First-principles data

formula; space group; system; theory; remark; result
H₃O⁺-assisted Si–O bond cleavage by H₃PO₄ in the low-k organosilicate cluster model Si(CH₃)(OH)₂-OSiH₃ in aqueous solution; -; 3 additional explicit water molecules, 1 M preassociated etchant, associative pathway; r2SCAN-D4/SMD//B3LYP-D4; this method missed its lab check; "activation free energy at 25 °C (largest rise from the reactants or any earlier minimum) 76.6 kJ mol⁻¹; log10(k_Eyring/s⁻¹) per bond at 25 °C with 1 mol/L pre-associated etchant -0.6"
bare (101̄0) facet of hexagonal wurtzite ZnO; -; "W atom (in F4W; bonded to 4 F, and to 2 O of the surface) of the adsorbed product of the step WF5* → WF4* + F* (earlier: WF6 dissociates at its bond to F), adsorbate coverage of 0.75 per nm²"; HSE06 ΔSCF on r2SCAN+rVV10 geometries; "its lab check passed, but had no case like this; its calibration, in a metal, may not carry over; the product may have lower forms; less sure, as electrons probably drifted into a level that the hole pulls down; functionals disagree widely; less sure for a transition metal in a compound"; EB(W 4f7/2) (adsorbate-free surface E_vac = 0, calibrated to one experimental line) 42.18 eV
BuSH adsorbed on bare monoclinic ZrO2(-111); -; coverage 0.75 per nm², intact; r2SCAN+rVV10; "not checked against measurements; at best metastable, as a reacted form is lower in r2SCAN+rVV10"; energy of adsorption, negative when adsorption is favorable -1.26 eV
3C-SiC; F4̄3m, cubic; Al_Si-C_Si associate, 3C polytype, charge 0, spin 1/2, about Cs symmetry, nucleus: Si with 4 C at 1.86 to 1.94 Å, 1.94 Å from the atom with the most spin, mean of 2 alike; hybrid DFT (HSE06); the isotropic part lacks core polarization; "²⁹Si a_iso 24.6 MHz; anisotropic ²⁹Si hyperfine constant b (A∥ = a + 2b) -1.36 MHz"